First-principles data

- V_O near the GeO2/Ge(001) interface, 4.8 Å into the amorphous GeO2 from interface 1, at a site bonded to 2 Ge: HSE06 (remark: one site in one model; one charge is only metastable; this method missed its lab check) (0/-1) charge transition level above the VBM of amorphous GeO2 4.70 eV, CTL (0/-1) depth below the a-GeO2 CBM 0.48 eV